formula & system & functional & remark & result \\
\hline
CH$_{2}$C* on Mo(110) & - & rev-vdW-DF2 & some starts fell apart, so it may be short-lived & net QTAIM charge on the adsorbate -1.09 e; ΔWF on adsorption, 1.12 nm² per adsorbate -0.13 eV; top harmonic vibrational frequency of the adsorbed species 2984 cm^-1 \\
OBO* on Ru(0001) & - & rev-vdW-DF2 & - & net QTAIM charge on the adsorbate -0.65 e; ΔWF on adsorption, 1.02 nm² per adsorbate 0.23 eV; top harmonic vibrational frequency of the adsorbed species 1757 cm^-1 \\
XeF$_{2}$ on the (0001) face of low-quartz SiO$_{2}$ bearing 9.7 geminal silanol groups per nm² & molecular adsorption, coverage 0.70 nm⁻² & r2SCAN+rVV10 & - & net atoms-in-molecules (Bader) charge on the adsorbate 0.00 e; vacuum energy level shift on adsorption -0.04 eV \\
NiCp2 adsorbed on hydroxylated monoclinic ZrO2(-111), with 4.5 bridging OH per nm² & molecular adsorption, coverage 0.75 nm⁻² & r2SCAN+rVV10 & - & net atoms-in-molecules (Bader) charge on the adsorbate 0.04 e; vacuum energy level shift on adsorption -0.30 eV; magnitude of the net Hirshfeld spin moment on the adsorbate 1.96 μ_B \\
AlH3(N(CH3)3) adsorbed on Al/Ni-terminated NiAl(110) precovered with 22.4 Ni per nm² & slab cell with a surface area of 0.94 nm² & rev-vdW-DF2 & a bond is so stretched that an adsorbate may be little more than its pieces; an adsorbed state may be short-lived; it may split as it lands & net QTAIM charge on the adsorbate 0.78 e; ΔΦ (after minus before adsorption) -2.04 eV; top harmonic vibrational frequency of the adsorbed species 3040 cm^-1 \\
SiHOCH$_{3}$ bound to the Si-terminated (210) face of HfSi (unit cell with b < c < a) & - & rev-vdW-DF2 & - & net QTAIM charge on the adsorbate -0.45 e; ΔWF on adsorption, 1.07 nm² per adsorbate -0.40 eV; top harmonic vibrational frequency of the adsorbed species 3029 cm^-1 \\
pyridine adsorbed on bare TiN(100) & coverage 0.86 per nm², intact & r2SCAN+rVV10 & - & net atoms-in-molecules (Bader) charge on the adsorbate -1.06 e; change in surface work function due to the adsorbate 0.46 eV \\
Mo((CH3)3CN)(N(CH3)2) adsorbed on Si-terminated Mo5Si3(110) & - & rev-vdW-DF2 & a ligand is bound by another atom than usual & net QTAIM charge on the adsorbate -0.89 e; ΔWF on adsorption, 1.01 nm² per adsorbate -1.18 eV; top harmonic vibrational frequency of the adsorbed species 3018 cm^-1 \\
SiCH3 adsorbed on Si-terminated NbSi2(10-12) & - & rev-vdW-DF2 & - & net QTAIM charge on the adsorbate -0.08 e; ΔWF on adsorption, 1.53 nm² per adsorbate -0.25 eV; top harmonic vibrational frequency of the adsorbed species 3024 cm^-1 \\
TiCl$_{4}$ on mono-H-terminated Ge(100)-(2×1), both dimer atoms carrying one H each & molecular adsorption, coverage 0.78 nm⁻² & r2SCAN+rVV10 & - & net atoms-in-molecules (Bader) charge on the adsorbate -0.07 e; vacuum energy level shift on adsorption 0.11 eV \\
CCHCHCHCO* on Ni(111) & - & rev-vdW-DF2 & - & net QTAIM charge on the adsorbate -0.97 e; ΔWF on adsorption, 0.85 nm² per adsorbate -0.57 eV; top harmonic vibrational frequency of the adsorbed species 3061 cm^-1 \\
AlHMe2 adsorbed on Si(100)-(2×1), with one H on each dimer atom & molecular adsorption, coverage 0.85 nm⁻² & r2SCAN+rVV10 & at best metastable, as a reacted form is lower in r2SCAN+rVV10 & net atoms-in-molecules (Bader) charge on the adsorbate 0.04 e; vacuum energy level shift on adsorption 0.03 eV \\